| Formula | Space group | Case | Method | Remark | Result |
|---|---|---|---|---|---|
| Sr₂ZnP₂ | No. 36 | C_P defect, position 4a, x/a = 0, y/b = 0.17, z/c = 0.72 | r2SCAN+rVV10 with HSE06 band edges | - | emission width at 300 K (electron capture at charge 0) 0.33 eV |
| AgIn3P2Te2 | P-4m2 | In vacancy, site 2f at 0.5 0.5 0.28, in the growth that favours it most | r2SCAN+rVV10 with HSE06 band edges | further charges may be stable | formation energy with Fermi level at valence band top (charge -2) 2.94 eV; formation energy with Fermi level at valence band top (charge -3) 4.02 eV |
| epsilon1-Cu₃Ge | - | dilute B_Ge defect | r2SCAN meta-GGA | with a chemical potential of 0.0 eV for the replaced atom | heat of solution from its element 1.73 eV |
| antifluorite Na2S | Fm-3m | N on S's site | r2SCAN with HSE06 band edges | - | unpaired electrons (charge +2) 1; unpaired electrons (charge +1) 2; unpaired electrons (charge 0) 1; unpaired electrons (charge -1) 0.00 |
| RhCu₂(101̄0) slab | No. 164 | terminated by Cu over Rh | r2SCAN meta-GGA | - | surface energy 2.00 J/m2 |
| NiSi₂(001) slab | No. 64 | terminated by 2 Si over Si and, on the other side, terminated by Si over 2 Ni | r2SCAN meta-GGA | - | mean surface energy 1.50 J/m²; mean tensile surface stress averaged over directions -0.1 N/m |
| AgIn₂AsS₂ | No. 119 | Sn_In defect | HSE06 hybrid DFT | - | transition level above valence band (+1/0) 0.80 eV; transition level below conduction band (+1/0) 0.00 eV |
| Mg₂CdTeSe₂(110) slab | No. 36 | terminated by MgSe over CdTe, from the bulk band edges | HSE06 hybrid DFT | - | ionization energy 6.57 eV |